DFT results

Within r2SCAN, Zr2MoO7 [P21/c] is found to have a volume of 12.0 Å³ per atom.
NaLi<sub>2</sub>Ba<sub>3</sub>Lu<sub>2</sub>YO<sub>9</sub> [C222<sub>1</sub>, No. 20] was studied in r²SCAN+rVV10, where its bulk modulus equals 100 GPa.
Within r²SCAN+rVV10, the (121) surface of Mg<sub>5</sub>InAl<sub>9</sub>Te<sub>20</sub> [I-4, No. 82] (remark: may be polar) is found to have a surface energy of 0.56 J/m².
FeGa [P6/mmm, No. 191] was studied in r2SCAN, where its density equals 6.98 g/cm³, its energy above competing phases equals -4 meV/atom, its cohesive energy equals 3.87 eV/atom and its states at Fermi level equals 0.22 per eV per atom.
Within r2SCAN, DyRuB2 [Pnma] is found to have a shear modulus of 116 GPa and a Young's modulus of 290 GPa.
Within r²SCAN+rVV10, Tl2Te [P63/mmc] is found to have a density of 8.39 g/cm³, an energy above competing phases of 37 meV/atom, a cohesive energy of 2.71 eV/atom and a states at Fermi level of 0.05 per eV per atom. In experiments on Tl2Te (C2/c), the cohesive energy is 2.22 eV per atom (heats of formation).
monoclinic NbO(PO<sub>4</sub>) [P2<sub>1</sub>/c, No. 14] was studied in HSE06, where its theoretical band gap equals 3.88 eV.
AgS<sub>2</sub> [P-1, No. 2] was studied in r²SCAN+rVV10, where its formation energy equals 0.04 eV per atom.